Simulation summary

Rh5Pt2 [I4/mmm] by r²SCAN => shear modulus 127 GPa, Young's modulus 330 GPa, Poisson ratio 0.30, density 15.1 g/cm³, hydrostatic bulk modulus 280 GPa, universal anisotropy index 0.18
Ca$_{2}$CuRh$_{3}$O$_{8}$ [Cm] by HSE06 => theoretical band gap 0.8 eV
CaZr4Se8 [R-3m] by r2SCAN+rVV10 => reflectance (450 nm) 26 %, reflectance (550 nm) 40 %, reflectance (633 nm) 32 %, reflectance (650 nm) 31 %
Ti$_{6}$MoIn$_{5}$ [C2/m] by r²SCAN => resistivity times mean free path along worst axis 47.3 ×10⁻¹⁶ Ω m²
Sr$_{2}$NiSn$_{6}$ [P$\bar{3}$m1] by r²SCAN (remark: metallic, and in good metals electrons carry most of the heat) => bulk over shear modulus 1.96, longitudinal sound speed 3.27 km/s, transverse sound speed 1.80 km/s, mean sound speed 2.01 km/s, Debye temperature 201 K, minimum lattice thermal conductivity 0.43 W/(m K)
CrAc2TeO8 [P-1] by r²SCAN => electron mass (at 16° from the normal to the ab plane) 8.2 m_e, electron mass (at 14° from a) 30 m_e
RbHSO4 [Pc] by r²SCAN => energy above hull 0.0 meV/atom, cohesive energy 4.15 eV/atom, density 2.91 g/cm³ [measured: RbHSO4 (monoclinic, P21/c): density 2.9 g/cm³ (298 K)]
Ba$_{5}$Pt$_{2}$Zn$_{5}$ [C2/m] by r²SCAN => states at Fermi level with spin-orbit coupling 0.67 per eV per atom
FeCoPt [I4mm] by r²SCAN => volume 13 Å³ per atom
cubic CdMn$_{7}$O$_{12}$ by r2SCAN+U => mean Bader basin volume (Cd) 13.5 Å³, mean Bader basin volume (Mn) 7.9 Å³, mean Bader basin volume (O) 11.1 Å³
NdNiIn$_{4}$ [Cmcm] by r²SCAN => permittivity at 633 nm (ε1) -2.2, permittivity at 633 nm (ε2) 27
YbAuSi [Imm2] by r²SCAN => states at Fermi level with spin-orbit coupling 1.14 per eV per atom